Al on Ti's site in tetragonal SrTiO3 (space group I4/mcm) (charge +1, spin 1, about C1 symmetry, nucleus: Sr with 12 O at 2.66 to 2.86 Å, 2.84 Å from the atom with the most spin) was studied in HSE06 (remark: some of the distortion may be the host's own), where its electric quadrupole coupling constant of strontium-87 equals 12.8 MHz, its quadrupole asymmetry parameter equals 0.16, its spin density integrated over the atom's Voronoi cell equals -0.005 electrons, its atomic s spin population ρ$_s$ (PAW sphere) equals -0.004 electrons and its d-orbital spin population in the atom's PAW sphere equals -0.004 electrons.